Relaxed structures from a DFT study of Si on C's site at the C core of the basal 90° Shockley partial in SiC (P63mc)

They can include metastable forms and reference structures, such as a clean host or a free molecule. Learned potentials proposed many of the starting structures, and made any amorphous part.

The defect in the dipole's cell (C447Si449, charge -1, net moment 1 μB), relaxed in r2SCAN:
896
Lattice="19.5527 -20.1928 -1.5565 17.7566 20.1928 1.5522 0 0 12.3107" pbc="T T T"
Si 8.989 -2.364 -0.165
C 8.894 -5.511 -0.051
C 17.573 -17.965 -0.011
Si 19.365 -17.343 -0.005
C 19.452 -15.449 -0.007
Si 15.939 -14.794 -0.01
Si 21.242 -14.824 -0.006
C 15.971 -12.905 -0.011
C 21.283 -12.92 -0.01
Si 14.207 -12.274 -0.011
Si 19.512 -12.287 -0.01
Si 24.854 -12.311 -0.015
C 14.207 -10.402 -0.013
C 19.521 -10.396 -0.012
C 24.866 -10.398 -0.013
Si 12.431 -9.791 -0.014
Si 17.743 -9.764 -0.012
Si 23.085 -9.756 -0.012
Si 28.433 -9.761 -0.015
C 12.416 -7.92 -0.021
C 17.723 -7.873 -0.014
C 23.077 -7.845 -0.011
C 28.441 -7.831 -0.009
Si 8.886 -7.356 -0.027
Si 14.174 -7.282 -0.015
Si 19.491 -7.241 -0.013
Si 24.859 -7.199 -0.01
Si 30.233 -7.206 -0.017
C 14.137 -5.407 -0.017
C 19.441 -5.352 -0.015
C 24.831 -5.286 -0.006
C 30.258 -5.288 -0.021
Si 10.648 -4.884 -0.018
Si 5.397 -4.819 -0.014
Si 15.881 -4.749 -0.015
Si 21.205 -4.707 -0.014
Si 32.078 -4.69 -0.011
Si 26.619 -4.619 0.03
C 10.664 -3.051 -0.02
C 5.461 -2.941 -0.013
C 15.792 -2.86 -0.015
C 21.096 -2.812 -0.019
C 32.157 -2.784 -0.015
Si 14.009 -2.258 -0.017
Si 3.763 -2.24 0.011
Si 19.277 -2.198 -0.017
Si 24.645 -2.117 0.008
Si 30.371 -2.108 -0.028
C 13.853 -0.369 -0.018
C 3.972 -0.342 0.049
C 19.082 -0.313 -0.02
C 35.992 -0.304 -0.004
C 26.565 -2.684 0.089
Si 5.814 0.25 0.106
Si 27.171 0.537 0.368
Si 9.595 0.279 0.971
C 8.053 -3.034 1.377
Si 25.082 0.534 1.4
C 9.011 2.144 1.392
C 20.223 -17.981 1.538
Si 22.035 -17.364 1.544
C 22.117 -15.466 1.535
C 16.805 -15.432 1.529
Si 23.92 -14.852 1.53
Si 18.583 -14.808 1.53
C 13.327 -12.882 1.528
C 18.623 -12.912 1.528
C 23.953 -12.938 1.526
Si 16.857 -12.28 1.527
Si 22.179 -12.296 1.528
C 11.551 -10.411 1.527
C 16.861 -10.398 1.526
C 22.191 -10.394 1.527
C 27.54 -10.407 1.524
Si 9.774 -9.809 1.527
Si 15.085 -9.775 1.526
Si 20.409 -9.762 1.527
Si 25.761 -9.755 1.526
C 9.767 -7.948 1.518
C 15.065 -7.893 1.524
C 20.393 -7.862 1.526
C 25.762 -7.832 1.529
Si 11.533 -7.329 1.524
Si 16.826 -7.256 1.525
Si 22.168 -7.226 1.527
Si 27.549 -7.188 1.534
C 6.248 -5.463 1.525
C 11.518 -5.474 1.522
C 16.779 -5.373 1.524
C 22.122 -5.331 1.527
C 27.556 -5.268 1.546
Si 8.023 -4.882 1.462
Si 13.249 -4.786 1.522
Si 18.532 -4.727 1.524
Si 23.894 -4.676 1.53
Si 29.383 -4.656 1.532
C 2.871 -2.873 1.548
C 13.186 -2.898 1.523
C 18.428 -2.835 1.523
C 23.781 -2.782 1.532
C 29.452 -2.759 1.533
Si 6.334 -2.366 1.528
Si 11.412 -2.311 1.514
Si 16.627 -2.216 1.526
Si 21.945 -2.176 1.527
Si 33.11 -2.174 1.529
C 11.264 -0.418 1.511
C 16.444 -0.33 1.526
C 21.704 -0.294 1.523
C 33.35 -0.281 1.502
Si 14.637 0.287 1.538
Si 19.905 0.327 1.529
Si 35.15 0.336 1.527
Si 29.923 0.395 1.524
C 14.404 2.183 1.526
C 19.733 2.22 1.533
C 24.914 2.386 1.548
Si 10.785 2.781 1.505
Si 16.167 2.825 1.53
Si 21.474 2.864 1.534
Si 31.856 2.895 1.545
C 5.245 4.702 1.543
C 10.704 4.68 1.524
C 16.078 4.717 1.534
C 21.401 4.749 1.542
C 31.921 4.78 1.544
Si 7.058 5.303 1.52
Si 12.481 5.325 1.533
Si 17.845 5.356 1.537
Si 23.15 5.403 1.549
Si 28.427 5.458 1.548
C 7.078 7.23 1.532
C 12.45 7.235 1.537
C 17.802 7.252 1.54
C 23.121 7.281 1.548
C 28.428 7.322 1.543
Si 10.657 7.854 1.536
Si 16.016 7.871 1.54
Si 21.344 7.886 1.544
Si 26.652 7.915 1.549
C 10.659 9.774 1.541
C 16.007 9.766 1.543
C 21.328 9.763 1.544
C 26.645 9.773 1.542
Si 14.23 10.403 1.543
Si 19.557 10.395 1.544
Si 24.868 10.382 1.543
C 24.866 12.247 1.542
C 14.249 12.309 1.547
C 19.568 12.284 1.547
Si 16.037 12.929 1.548
Si 21.343 12.896 1.546
C 21.378 14.774 1.549
Si 27.661 -2.093 1.606
C 1.309 -0.318 1.553
Si 3.109 0.3 1.568
C 3.34 2.194 1.557
C 30.082 2.288 1.558
Si 5.175 2.8 1.555
Si 26.664 2.991 1.6
C 26.667 4.846 1.573
C 16.089 14.823 1.551
Si 17.884 15.448 1.553
C 17.99 17.344 1.559
Si 16.244 17.994 1.555
C 6.485 -0.513 1.672
C 28.154 -0.239 1.737
Si 8.191 -0.443 2.431
C 8.879 -5.485 3.032
C 10.612 -2.984 3.042
Si 8.84 -2.508 2.998
Si 24.686 -2.12 3.041
C 24.417 -0.238 2.997
C 30.815 -0.249 3.015
Si 22.561 0.359 3.043
Si 7.961 2.685 3.002
C 7.96 4.63 3.035
C 17.568 -17.964 3.069
Si 19.361 -17.341 3.074
C 19.45 -15.447 3.07
Si 15.949 -14.781 3.068
Si 21.24 -14.823 3.07
C 15.977 -12.896 3.067
C 21.281 -12.92 3.067
Si 14.209 -12.275 3.068
Si 19.511 -12.287 3.067
Si 24.856 -12.313 3.061
C 14.208 -10.404 3.066
C 19.521 -10.395 3.066
C 24.868 -10.399 3.065
Si 12.433 -9.793 3.066
Si 17.742 -9.766 3.066
Si 23.085 -9.757 3.066
Si 28.433 -9.76 3.065
C 12.419 -7.926 3.062
C 17.722 -7.874 3.065
C 23.078 -7.845 3.066
C 28.441 -7.83 3.074
Si 8.883 -7.342 3.052
Si 14.174 -7.28 3.062
Si 19.49 -7.241 3.065
Si 24.859 -7.2 3.067
Si 30.234 -7.206 3.075
C 14.138 -5.407 3.059
C 19.439 -5.353 3.065
C 24.833 -5.29 3.067
C 30.26 -5.289 3.084
Si 10.637 -4.852 3.051
Si 5.403 -4.822 3.077
Si 15.878 -4.744 3.063
Si 21.202 -4.709 3.065
Si 32.084 -4.697 3.075
Si 26.622 -4.621 3.074
C 5.479 -2.946 3.087
C 15.788 -2.855 3.062
C 21.088 -2.817 3.064
C 32.177 -2.803 3.08
C 26.573 -2.689 3.077
Si 3.766 -2.248 3.091
Si 13.997 -2.24 3.067
Si 19.272 -2.2 3.065
Si 30.409 -2.112 3.07
C 13.804 -0.355 3.063
C 3.899 -0.349 3.12
C 19.063 -0.316 3.062
C 35.984 -0.302 3.079
Si 11.944 0.234 3.097
Si 0.485 0.32 3.1
Si 17.264 0.31 3.07
Si 32.557 0.361 3.054
C 6.056 2.131 3.077
C 11.688 2.138 3.059
C 17.08 2.205 3.069
C 22.36 2.246 3.075
C 32.707 2.255 3.078
C 27.527 2.377 3.147
Si 13.468 2.79 3.071
Si 18.831 2.843 3.07
Si 24.074 2.929 3.098
Si 34.482 2.871 3.079
Si 29.277 3 3.093
C 13.391 4.691 3.071
C 18.747 4.73 3.075
C 24.034 4.8 3.099
C 29.301 4.851 3.083
Si 9.766 5.277 3.064
Si 15.166 5.339 3.076
Si 20.504 5.373 3.079
Si 25.785 5.444 3.107
Si 31.071 5.437 3.082
C 9.759 7.211 3.074
C 15.128 7.243 3.078
C 20.466 7.261 3.081
C 25.771 7.309 3.092
Si 7.98 7.862 3.072
Si 13.338 7.863 3.079
Si 18.685 7.878 3.08
Si 23.995 7.902 3.087
Si 29.312 7.92 3.083
C 13.333 9.77 3.082
C 18.672 9.764 3.082
C 23.983 9.767 3.082
Si 11.554 10.419 3.081
Si 16.898 10.399 3.082
Si 22.211 10.388 3.083
C 11.567 12.344 3.085
C 16.915 12.297 3.086
C 22.214 12.266 3.084
Si 18.696 12.917 3.087
Si 23.988 12.865 3.081
Si 13.364 12.951 3.084
C 18.745 14.806 3.091
C 13.407 14.851 3.086
Si 20.531 15.426 3.091
Si 15.217 15.466 3.09
C 15.319 17.365 3.092
Si 18.895 17.978 3.1
Si 5.679 0.248 3.151
Si 27.875 0.565 3.441
Si 8.343 0.302 4.534
Si 29.966 0.541 4.472
C 20.222 -17.978 4.612
Si 22.032 -17.359 4.618
C 22.116 -15.462 4.609
C 16.802 -15.433 4.607
Si 18.582 -14.808 4.609
Si 23.92 -14.85 4.604
C 13.324 -12.889 4.607
C 18.622 -12.912 4.607
C 23.953 -12.936 4.601
Si 16.857 -12.279 4.607
Si 22.179 -12.295 4.604
C 11.551 -10.411 4.605
C 16.86 -10.397 4.606
C 22.191 -10.394 4.605
C 27.539 -10.408 4.601
Si 9.774 -9.808 4.602
Si 15.085 -9.772 4.605
Si 20.41 -9.76 4.605
Si 25.761 -9.753 4.603
C 9.767 -7.948 4.592
C 15.064 -7.89 4.603
C 20.395 -7.86 4.604
C 25.761 -7.829 4.607
Si 11.53 -7.32 4.597
Si 16.825 -7.254 4.603
Si 22.171 -7.223 4.604
Si 27.544 -7.179 4.612
C 6.244 -5.48 4.609
C 11.511 -5.461 4.591
C 16.776 -5.371 4.603
C 22.129 -5.326 4.604
C 27.534 -5.244 4.624
Si 8.011 -4.901 4.589
Si 13.249 -4.784 4.597
Si 18.529 -4.725 4.603
Si 23.905 -4.669 4.603
Si 29.337 -4.605 4.609
C 8.034 -3.066 4.567
C 2.877 -2.869 4.632
C 13.184 -2.915 4.595
C 18.42 -2.834 4.604
C 23.815 -2.767 4.595
C 29.335 -2.631 4.605
Si 6.368 -2.299 4.62
Si 11.408 -2.296 4.592
Si 16.618 -2.216 4.605
Si 21.956 -2.173 4.596
Si 33.121 -2.175 4.611
C 11.265 -0.484 4.609
C 16.426 -0.33 4.609
C 21.704 -0.293 4.573
C 33.351 -0.282 4.609
Si 14.608 0.283 4.613
Si 19.903 0.327 4.592
Si 35.148 0.337 4.621
Si 25.123 0.386 4.596
C 8.812 2.145 4.591
C 3.359 2.188 4.644
C 14.405 2.182 4.607
C 19.727 2.22 4.608
C 24.961 2.284 4.629
C 30.14 2.391 4.621
Si 10.7 2.681 4.598
Si 5.203 2.779 4.642
Si 16.165 2.822 4.609
Si 21.467 2.864 4.611
Si 31.89 2.938 4.618
C 10.665 4.627 4.605
C 5.256 4.688 4.625
C 16.079 4.715 4.613
C 21.398 4.75 4.618
C 26.665 4.833 4.649
C 31.94 4.809 4.62
Si 7.068 5.29 4.597
Si 12.459 5.298 4.609
Si 17.845 5.356 4.615
Si 23.143 5.416 4.626
Si 28.427 5.448 4.631
C 7.081 7.222 4.607
C 12.44 7.22 4.614
C 17.803 7.251 4.618
C 23.117 7.289 4.625
C 28.428 7.315 4.624
Si 10.655 7.855 4.613
Si 16.017 7.871 4.618
Si 21.341 7.889 4.621
Si 26.653 7.914 4.628
C 10.659 9.775 4.618
C 16.008 9.766 4.621
C 21.327 9.764 4.621
C 26.645 9.772 4.619
Si 14.23 10.405 4.62
Si 19.556 10.395 4.622
Si 24.869 10.382 4.62
C 24.866 12.25 4.618
C 14.249 12.312 4.623
C 19.567 12.284 4.625
Si 16.038 12.93 4.625
Si 21.343 12.896 4.625
C 16.089 14.824 4.628
C 21.38 14.775 4.628
Si 17.885 15.45 4.631
C 17.991 17.347 4.639
Si 16.243 17.994 4.634
Si 27.381 -2.065 4.672
C 6.508 -0.402 4.669
C 1.33 -0.318 4.652
Si 3.148 0.296 4.683
Si 26.67 2.973 4.674
C 26.897 -0.233 4.797
C 8.977 -0.584 5.926
C 17.571 -17.964 6.143
Si 19.363 -17.34 6.149
C 19.451 -15.447 6.147
Si 15.938 -14.794 6.146
Si 21.241 -14.822 6.147
C 15.97 -12.904 6.145
C 21.282 -12.919 6.144
Si 14.206 -12.273 6.144
Si 19.512 -12.287 6.145
Si 24.852 -12.306 6.139
C 14.206 -10.401 6.143
C 19.521 -10.395 6.143
C 24.865 -10.394 6.142
Si 12.43 -9.788 6.144
Si 17.743 -9.764 6.143
Si 23.084 -9.754 6.143
Si 28.433 -9.76 6.14
C 12.414 -7.917 6.14
C 17.723 -7.872 6.142
C 23.077 -7.844 6.144
C 28.441 -7.83 6.146
Si 8.887 -7.357 6.133
Si 14.171 -7.277 6.141
Si 19.491 -7.24 6.142
Si 24.858 -7.198 6.145
Si 30.233 -7.206 6.138
C 8.891 -5.516 6.119
C 14.131 -5.403 6.142
C 19.441 -5.351 6.141
C 24.831 -5.286 6.149
C 30.258 -5.288 6.134
Si 10.638 -4.854 6.13
Si 5.403 -4.817 6.147
Si 15.874 -4.743 6.141
Si 21.204 -4.706 6.141
Si 32.077 -4.69 6.145
C 10.624 -3.006 6.126
C 15.777 -2.854 6.143
C 21.094 -2.811 6.138
C 32.157 -2.784 6.14
Si 8.894 -2.396 6.058
Si 13.983 -2.242 6.137
Si 19.273 -2.197 6.14
Si 30.371 -2.108 6.127
C 19.071 -0.312 6.141
C 24.24 -0.262 6.099
C 30.635 -0.216 6.079
Si 11.943 0.222 6.131
Si 17.255 0.31 6.149
Si 22.497 0.35 6.122
Si 32.488 0.372 6.125
C 11.69 2.13 6.134
C 17.077 2.204 6.15
C 22.351 2.245 6.146
Si 7.958 2.754 6.144
Si 13.465 2.788 6.141
Si 18.831 2.84 6.15
C 7.955 4.669 6.15
C 13.387 4.689 6.148
Si 9.765 5.286 6.144
Si 15.163 5.337 6.15
Si 7.979 7.863 6.149
Si 26.619 -4.619 6.185
C 5.479 -2.932 6.155
C 26.565 -2.684 6.245
Si 3.781 -2.24 6.178
Si 24.646 -2.116 6.163
C 13.788 -0.358 6.162
C 4.026 -0.347 6.239
C 35.995 -0.304 6.155
Si 0.481 0.322 6.175
C 6.099 2.14 6.201
C 32.694 2.257 6.156
C 27.516 2.354 6.225
Si 24.069 2.934 6.151
Si 29.269 2.948 6.175
Si 34.477 2.869 6.16
C 18.747 4.729 6.154
C 24.031 4.802 6.157
C 29.294 4.82 6.169
Si 20.504 5.372 6.157
Si 25.785 5.442 6.18
Si 31.064 5.426 6.16
C 9.761 7.216 6.151
C 15.127 7.241 6.155
C 20.466 7.26 6.16
C 25.771 7.308 6.168
Si 13.337 7.86 6.153
Si 18.685 7.877 6.158
Si 23.995 7.902 6.164
Si 29.312 7.921 6.161
C 13.335 9.767 6.157
C 18.672 9.764 6.16
C 23.983 9.767 6.16
Si 11.556 10.414 6.158
Si 16.898 10.399 6.16
Si 22.21 10.386 6.161
C 11.573 12.333 6.163
C 16.915 12.297 6.163
C 22.211 12.262 6.162
Si 13.367 12.948 6.164
Si 18.697 12.917 6.164
Si 23.986 12.856 6.16
C 13.413 14.848 6.168
C 18.746 14.807 6.169
Si 20.533 15.428 6.171
Si 15.22 15.465 6.169
C 15.326 17.363 6.173
Si 18.901 17.979 6.183
Si 5.919 0.23 6.289
Si 27.172 0.538 6.523
Si 9.348 0.216 7.49
Si 8.02 -4.899 7.645
C 8.043 -3.071 7.589
Si 25.083 0.535 7.555
C 8.964 2.118 7.626
C 20.22 -17.978 7.691
Si 22.031 -17.359 7.695
C 22.114 -15.462 7.688
C 16.804 -15.431 7.684
Si 18.583 -14.807 7.685
Si 23.916 -14.848 7.682
C 13.327 -12.883 7.684
C 18.623 -12.911 7.683
C 23.951 -12.935 7.68
Si 16.857 -12.28 7.682
Si 22.177 -12.294 7.683
C 11.551 -10.412 7.683
C 16.861 -10.397 7.681
C 22.191 -10.393 7.682
C 27.54 -10.404 7.68
Si 9.775 -9.809 7.684
Si 15.085 -9.774 7.681
Si 20.409 -9.761 7.682
Si 25.76 -9.753 7.681
C 9.767 -7.948 7.677
C 15.065 -7.892 7.678
C 20.393 -7.862 7.681
C 25.762 -7.83 7.684
Si 11.528 -7.315 7.68
Si 16.825 -7.254 7.68
Si 22.168 -7.225 7.682
Si 27.549 -7.188 7.689
C 6.245 -5.471 7.685
C 11.504 -5.452 7.678
C 16.777 -5.37 7.679
C 22.122 -5.331 7.682
C 27.556 -5.268 7.701
Si 13.238 -4.776 7.676
Si 18.53 -4.725 7.679
Si 23.894 -4.676 7.686
Si 29.383 -4.656 7.688
C 2.875 -2.874 7.707
C 13.16 -2.888 7.681
C 18.421 -2.833 7.679
C 23.781 -2.782 7.687
C 29.452 -2.759 7.688
Si 6.36 -2.369 7.708
Si 11.379 -2.29 7.665
Si 16.616 -2.214 7.68
Si 21.945 -2.175 7.681
Si 33.109 -2.174 7.684
C 11.149 -0.405 7.713
C 1.325 -0.318 7.713
C 16.411 -0.329 7.694
C 21.704 -0.293 7.678
C 33.348 -0.28 7.657
Si 3.135 0.301 7.732
Si 14.582 0.285 7.703
Si 19.906 0.328 7.683
Si 35.147 0.337 7.681
Si 29.922 0.395 7.68
C 3.344 2.195 7.714
C 14.393 2.181 7.69
C 19.734 2.22 7.687
C 30.082 2.288 7.714
C 24.914 2.386 7.703
Si 5.178 2.793 7.711
Si 10.757 2.758 7.669
Si 16.16 2.821 7.688
Si 21.474 2.865 7.689
Si 31.856 2.895 7.7
C 5.245 4.7 7.699
C 10.692 4.666 7.685
C 16.074 4.714 7.69
C 21.401 4.749 7.697
C 26.667 4.846 7.728
C 31.92 4.78 7.699
Si 7.053 5.321 7.678
Si 12.473 5.316 7.688
Si 17.842 5.355 7.692
Si 23.15 5.403 7.705
Si 28.428 5.458 7.704
C 7.075 7.241 7.689
C 12.446 7.229 7.693
C 17.801 7.251 7.696
C 23.121 7.281 7.703
C 28.428 7.321 7.699
Si 10.656 7.855 7.692
Si 16.015 7.869 7.695
Si 21.343 7.885 7.699
Si 26.652 7.915 7.705
C 10.659 9.775 7.697
C 16.007 9.765 7.698
C 21.328 9.761 7.699
C 26.645 9.774 7.697
Si 14.229 10.402 7.698
Si 19.557 10.394 7.699
Si 24.868 10.381 7.699
C 24.866 12.245 7.698
C 14.249 12.309 7.702
C 19.568 12.284 7.702
Si 16.038 12.929 7.703
Si 21.344 12.896 7.702
C 16.09 14.823 7.707
C 21.382 14.776 7.706
Si 17.886 15.448 7.709
C 17.992 17.344 7.717
Si 16.246 17.994 7.711
Si 27.66 -2.093 7.761
Si 26.664 2.991 7.755
C 6.72 -0.533 7.947
C 28.154 -0.239 7.892
C 8.234 -0.535 8.724
Si 8.793 -2.361 9.101
C 17.567 -17.964 9.223
Si 19.36 -17.34 9.227
C 19.449 -15.447 9.225
Si 15.949 -14.781 9.224
Si 21.239 -14.821 9.225
C 15.977 -12.896 9.223
C 21.281 -12.919 9.222
Si 14.209 -12.275 9.224
Si 19.511 -12.287 9.223
Si 24.853 -12.309 9.216
C 14.207 -10.403 9.221
C 19.52 -10.395 9.222
C 24.866 -10.396 9.22
Si 12.432 -9.791 9.219
Si 17.742 -9.765 9.221
Si 23.084 -9.755 9.221
Si 28.433 -9.759 9.221
C 12.419 -7.923 9.213
C 17.722 -7.874 9.219
C 23.077 -7.845 9.221
C 28.441 -7.829 9.229
Si 8.884 -7.346 9.213
Si 14.174 -7.28 9.214
Si 19.49 -7.241 9.22
Si 24.859 -7.2 9.222
Si 30.233 -7.206 9.231
C 8.878 -5.492 9.199
C 14.136 -5.405 9.21
C 19.439 -5.353 9.219
C 24.834 -5.289 9.222
C 30.26 -5.289 9.239
Si 5.402 -4.823 9.234
Si 10.614 -4.827 9.204
Si 15.877 -4.744 9.216
Si 21.203 -4.708 9.22
Si 32.084 -4.697 9.23
Si 26.622 -4.621 9.229
C 10.568 -2.936 9.206
C 15.78 -2.853 9.217
C 21.088 -2.817 9.218
C 32.176 -2.802 9.235
C 26.574 -2.689 9.232
Si 3.77 -2.251 9.248
Si 13.986 -2.245 9.218
Si 19.272 -2.199 9.218
Si 24.687 -2.12 9.196
Si 30.408 -2.112 9.225
C 19.065 -0.315 9.214
C 35.98 -0.302 9.23
C 24.419 -0.238 9.151
C 30.814 -0.249 9.17
Si 0.48 0.322 9.248
Si 17.266 0.312 9.218
Si 22.563 0.359 9.196
Si 32.556 0.361 9.208
C 6.059 2.132 9.238
C 11.676 2.124 9.23
C 17.083 2.206 9.222
C 22.361 2.246 9.23
C 32.706 2.255 9.233
Si 7.936 2.734 9.152
Si 13.464 2.783 9.23
Si 18.833 2.844 9.224
Si 34.481 2.872 9.234
Si 29.277 2.999 9.248
C 7.949 4.656 9.195
C 13.383 4.685 9.229
C 18.747 4.731 9.23
C 29.301 4.851 9.238
Si 9.759 5.282 9.219
Si 15.162 5.335 9.231
Si 20.505 5.373 9.234
Si 31.071 5.437 9.238
C 9.758 7.213 9.23
C 15.125 7.24 9.234
C 20.466 7.261 9.237
C 25.772 7.309 9.247
Si 7.978 7.868 9.228
Si 13.335 7.86 9.234
Si 18.685 7.877 9.235
Si 23.995 7.902 9.242
Si 29.312 7.919 9.238
C 13.332 9.768 9.237
C 18.672 9.764 9.237
C 23.983 9.766 9.238
Si 11.553 10.42 9.236
Si 16.898 10.398 9.237
Si 22.21 10.387 9.238
C 11.567 12.344 9.24
C 16.916 12.296 9.241
C 22.212 12.263 9.24
Si 18.697 12.916 9.242
Si 23.986 12.86 9.236
Si 13.364 12.951 9.24
C 18.746 14.805 9.247
C 13.407 14.851 9.241
Si 20.533 15.425 9.247
Si 15.216 15.466 9.244
C 15.317 17.364 9.246
C 5.477 -2.947 9.251
C 3.949 -0.351 9.276
C 13.733 -0.362 9.261
Si 5.749 0.234 9.323
Si 11.862 0.219 9.288
C 27.527 2.377 9.302
Si 24.075 2.929 9.253
C 24.034 4.8 9.254
Si 25.785 5.444 9.262
Si 18.9 17.978 9.256
Si 27.875 0.565 9.597
Si 8.31 0.218 10.47
Si 29.966 0.541 10.628
C 9.769 -7.952 10.748
Si 11.53 -7.32 10.746
C 11.51 -5.457 10.736
Si 8.02 -4.867 10.733
C 8.05 -3.006 10.691
C 23.815 -2.767 10.75
C 21.707 -0.294 10.725
Si 19.908 0.328 10.742
C 8.784 2.091 10.676
Si 10.691 2.683 10.744
C 20.22 -17.978 10.766
Si 22.029 -17.358 10.771
C 22.115 -15.462 10.764
C 16.803 -15.434 10.763
Si 18.583 -14.809 10.765
Si 23.917 -14.847 10.759
C 13.324 -12.89 10.763
C 18.623 -12.912 10.763
C 23.952 -12.935 10.756
Si 16.857 -12.28 10.762
Si 22.178 -12.295 10.76
C 11.552 -10.412 10.759
C 16.861 -10.397 10.761
C 22.191 -10.393 10.76
C 27.539 -10.408 10.757
Si 9.775 -9.811 10.758
Si 15.085 -9.773 10.759
Si 20.41 -9.76 10.76
Si 25.761 -9.754 10.759
C 15.065 -7.89 10.755
C 20.395 -7.86 10.759
C 25.761 -7.829 10.762
Si 16.826 -7.255 10.757
Si 22.171 -7.223 10.76
Si 27.544 -7.179 10.768
C 6.254 -5.468 10.764
C 16.777 -5.372 10.755
C 22.129 -5.326 10.759
C 27.534 -5.244 10.78
Si 13.254 -4.798 10.75
Si 18.531 -4.726 10.757
Si 23.906 -4.669 10.759
Si 29.337 -4.605 10.764
C 2.867 -2.871 10.781
C 13.198 -2.922 10.75
C 18.423 -2.835 10.756
C 29.335 -2.631 10.76
Si 11.432 -2.37 10.759
Si 6.363 -2.303 10.787
Si 16.624 -2.217 10.755
Si 21.957 -2.173 10.75
Si 33.12 -2.175 10.766
Si 27.381 -2.065 10.827
C 1.322 -0.318 10.791
C 16.439 -0.331 10.754
C 33.349 -0.282 10.763
Si 3.132 0.3 10.815
Si 14.635 0.288 10.755
Si 35.146 0.337 10.774
Si 25.123 0.386 10.751
C 3.35 2.192 10.792
C 14.416 2.182 10.758
C 19.73 2.22 10.761
C 24.961 2.284 10.785
C 30.14 2.391 10.777
Si 5.19 2.789 10.79
Si 16.175 2.826 10.761
Si 21.469 2.865 10.766
Si 31.89 2.937 10.774
Si 26.67 2.973 10.829
C 10.657 4.622 10.762
C 5.249 4.695 10.776
C 16.081 4.716 10.767
C 21.399 4.75 10.772
C 26.665 4.833 10.804
C 31.94 4.809 10.775
Si 7.059 5.304 10.752
Si 12.456 5.296 10.765
Si 17.846 5.357 10.77
Si 23.144 5.416 10.781
Si 28.427 5.447 10.787
C 7.078 7.231 10.764
C 12.437 7.218 10.77
C 17.803 7.252 10.773
C 23.117 7.289 10.78
C 28.428 7.314 10.779
Si 10.653 7.856 10.769
Si 16.017 7.87 10.772
Si 21.341 7.889 10.777
Si 26.653 7.913 10.783
C 10.658 9.775 10.774
C 16.007 9.766 10.775
C 21.327 9.764 10.777
C 26.645 9.771 10.775
Si 14.23 10.405 10.775
Si 19.556 10.395 10.777
Si 24.869 10.382 10.776
C 24.866 12.249 10.774
C 14.249 12.312 10.778
C 19.567 12.284 10.78
Si 16.037 12.93 10.78
Si 21.343 12.895 10.78
C 16.088 14.824 10.783
C 21.38 14.774 10.785
Si 17.884 15.449 10.785
C 17.988 17.347 10.791
Si 16.241 17.994 10.787
C 11.094 -0.534 10.911
C 6.563 -0.404 10.883
C 26.897 -0.233 10.953
C 9.579 -0.542 11.555
C 30.636 -0.216 12.235
C 24.239 -0.262 12.255
Si 12.076 0.218 12.31
Si 0.476 0.322 12.323
Si 17.274 0.311 12.296
Si 22.497 0.35 12.278
Si 32.489 0.372 12.281
C 6.077 2.146 12.346
C 11.709 2.119 12.274
C 17.084 2.205 12.301
C 22.351 2.245 12.301
C 32.695 2.257 12.312
Si 7.948 2.737 12.254
Si 13.484 2.796 12.29
Si 18.835 2.841 12.303
Si 24.069 2.933 12.306
Si 29.269 2.948 12.331
Si 34.477 2.868 12.316
C 7.951 4.657 12.287
C 13.391 4.692 12.302
C 18.749 4.73 12.309
C 24.031 4.802 12.313
C 29.294 4.82 12.324
Si 9.761 5.285 12.299
Si 15.167 5.34 12.304
Si 20.506 5.372 12.312
Si 25.785 5.442 12.336
Si 31.064 5.426 12.316
C 9.759 7.215 12.305
C 15.128 7.242 12.31
C 20.466 7.261 12.315
C 25.771 7.308 12.324
Si 7.978 7.864 12.306
Si 13.337 7.862 12.307
Si 18.686 7.878 12.313
Si 23.995 7.902 12.319
Si 29.312 7.92 12.315
C 13.335 9.768 12.311
C 18.672 9.764 12.315
C 23.984 9.767 12.316
Si 11.556 10.415 12.313
Si 16.898 10.399 12.315
Si 22.211 10.388 12.316
C 11.573 12.333 12.318
C 16.915 12.297 12.318
C 22.215 12.266 12.318
Si 13.367 12.948 12.319
Si 18.696 12.917 12.319
Si 23.991 12.863 12.315
C 13.413 14.848 12.323
C 18.744 14.806 12.323
Si 20.529 15.427 12.324
Si 15.219 15.465 12.323
C 15.324 17.363 12.327
Si 18.894 17.979 12.332
C 27.516 2.354 12.381
